{"formula": "zinc-blende GaAs", "sg": "F-43m", "case": "Ga on As's site next to interstitial H, charge 0, spin 1/2, about Cs symmetry", "xc": "DD-PBE0 on HSE06 geometries", "combined contribution of all arsenic atoms to the net spin magnetisation [electrons]": 0.42, "combined contribution of all gallium atoms to the net spin magnetisation [electrons]": 0.54, "combined contribution of all hydrogen atoms to the net spin magnetisation [electrons]": 0.04}
{"formula": "gallium nitride (GaN)", "case": "Fe substitutional on Ga adjacent to an As substitutional on N, spin-5/2 center with charge +2, near-Cs symmetry", "xc": "HSE06", "remark": "a state with opposed spins is lower; not HSE06's ground state", "combined contribution of all arsenic atoms to the net spin magnetisation [electrons]": 0.17, "combined contribution of all iron atoms to the net spin magnetisation [electrons]": 3.67, "combined contribution of all gallium atoms to the net spin magnetisation [electrons]": 0.16, "combined contribution of all nitrogen atoms to the net spin magnetisation [electrons]": 1.00}